First-principles data

clean Ru(10-10), etch step ClF3(g) → Cl (on 2 Ru) + F (on 1 Ru) + 2 F (each on 2 Ru) (ClF3 breaking its Cl-F bond), 0.92 nm² cell by r²SCAN+rVV10 (remark: not checked against measurements; r2SCAN+rVV10's magnetism here may be an artefact) → energy of reaction, separated reactants to product -10.49 eV